Computed values

[PBEsol] Hg2ZnS2Se [Cm], P_S (site 4 of 4), 1 in 12: substitution energy = 1.61 eV